First-principles data

At the HSE06 level, Co1 Ir8 Rh2(001) surface (space group C2/m) (5.8 Å film) shows a magnetic moment per atom of 0.89 μB per atom.

At the TASK level, Ag1 O6 V2(110) surface (space group P-1) (9.9 Å film) shows a magnetic moment per atom of 0.11 μB per atom.

According to PBEsol+SOC, Mg1 S8 V4(001) surface (space group F-43m) (4.9 Å film) has a magnetic moment per atom of 0.46 μB per atom.

At the rMS-RPBEl level, MnCuSn2S6 (space group Pm) shows a magnetic moment per atom of 0.44 μB per atom.

At the r2SCAN level, double perovskite Ca2FeOsO6(010) surface (space group P2_1/c) (5.5 Å film) (remark: doubtful: the run may have ended in a false, metastable or unconverged electronic or spin state) shows a magnetic moment per atom of 0.80 μB per atom.

At the LDA level, the (010) surface of VTaO4 (space group P21/c) (4.7 Å film) shows a magnetic moment per atom of 0.33 μB per atom.

According to HSE06, Ni2 Pt1 (space group C2/m) has a magnetic moment per atom of 0.80 μB per atom.

According to rev-vdW-DF2, Al3 Fe2 Mn1(101) surface (space group P4/mmm) (10.8 Å film) has a magnetic moment per atom of 0.55 μB per atom.

At the r2SCAN+D3(BJ) level, Pt4 S3 Se7 V1 (space group Cm) shows a magnetic moment per atom of 0.10 μB per atom.

According to PBEsol, Al1 Cu2 Fe1 S4 (space group I-4) has a magnetic moment per atom of 0.55 μB per atom.

According to LDA, a two-dimensional crystal of S2 Se2 Sn1 V1 (space group Pm) (1 layer) has a magnetic moment per atom of 0.13 μB per atom.

At the PBEsol level, a (110) film of Cs2LiFeCl6 (about 14 Å thick, with I for the outermost Cl) shows a magnetic moment per atom of 0.47 μB per atom.